First-principles data

- Ag4PtZn4 (space group Cm): r2SCAN+D3(BJ)+SOC (remark: doubtful: it includes the strain energy of another functional's geometry) heat of formation -0.1 eV per atom
- ordered MgGe0.5Si0.5O3 (space group P21/c): DFT-r2SCAN heat of formation -2.6 eV per atom
- Al14CaCdSr4 (space group I-42m): vdW-DF (remark: doubtful: it includes the strain energy of another functional's geometry) heat of formation -0.3 eV per atom
- AgAlO2 (space group I-42d): MACE-MPA-0 (machine-learned potential) heat of formation -2.0 eV per atom
- Fr4CuBr3 (space group Cmmm): DFT-HSE06 heat of formation -1.3 eV per atom
- Al6ScZr (space group Fm-3m): rVV10 (remark: doubtful: it includes the strain energy of another functional's geometry) heat of formation -0.5 eV per atom
- Ni3TiZn2 (space group P-3m1): DFT-r2SCAN heat of formation -0.3 eV per atom
- Au3CuHf2 (space group P4mm): DFT-r2SCAN heat of formation -0.5 eV per atom
- AsLaNiRhSn (space group P4/nmm): vdW-DF-cx (remark: doubtful: it includes the strain energy of another functional's geometry) heat of formation -0.8 eV per atom
- As2Ba2Ge (space group P21/c): PET-OMAD-S (machine-learned potential) heat of formation -0.9 eV per atom
- Ni4RhTa (space group F-43m): MACE-MPA-0 (machine-learned potential) heat of formation -0.3 eV per atom
- BCuO2 (space group I-42d): DFT-PBEsol heat of formation -1.5 eV per atom
- LaRu2GeP (space group I4mm): PET-OMat-S (machine-learned potential) heat of formation -0.9 eV per atom
- C12Hf3Si6WZr2 (space group P31m): PET-OMat-S (machine-learned potential) heat of formation -0.1 eV per atom
- AgPdZr (space group P63/mmc): DFT (LDA) (remark: doubtful: it includes the strain energy of another functional's geometry) heat of formation -0.4 eV per atom
- PtRh8 (space group I4/mmm): TM (remark: doubtful: it includes the strain energy of another functional's geometry) heat of formation 0.0 eV per atom
- S8TaZr3 (space group R-3m), 2D sheet, thickness 1 layer: HSE06+D3(BJ) (remark: doubtful: it includes the strain energy of another functional's geometry) heat of formation -1.5 eV per atom
- Nb2Mo3Se10 (space group Cm): DFT-r2SCAN (remark: doubtful: it includes the strain energy of another functional's geometry) heat of formation -0.8 eV per atom
- Al5Ir4Pt (space group P4/mmm): DFT-r2SCAN heat of formation -1.0 eV per atom
- Pt4S5Se5Zr (space group Cm): r2SCAN+D3(BJ) heat of formation -0.7 eV per atom
- Hg3SSe2 (space group Cmc21): DFT-HSE06 heat of formation -0.3 eV per atom
- CuInNi2 (space group I4/mmm): SevenNet-0 (machine-learned potential) heat of formation -0.1 eV per atom
- CaLa4MgZn6 (space group I4/mmm): DFT-PBEsol heat of formation -0.2 eV per atom
- LiSe4TiV (space group Cm): MACE-MPA-0 (machine-learned potential) heat of formation -1.0 eV per atom